* alpha-Al2O3 [R-3c], C on O's site next to Y on Al's site, charge +1, spin 1/2, about C1 symmetry, nucleus: Al with 6 O at 1.84 to 1.97 Å, 2.88 Å from the atom with the most spin: r2SCAN on HSE06 geometries (remark: a lower, rearranged state exists) quadrupole coupling eQVzz/h of ²⁷Al 4.14 MHz, net spin on the atom (in its Voronoi cell) 0.006 electrons
* wurtzite AlN, Mn_{Al} center, charge +1, spin 3/2, about Cs symmetry, nucleus: Al with 4 N at 1.87 to 1.95 Å, 3.08 Å from the atom with the most spin: r2SCAN on HSE06 geometries quadrupole coupling eQVzz/h of ²⁷Al 7.22 MHz, net spin on the atom (in its Voronoi cell) 0.005 electrons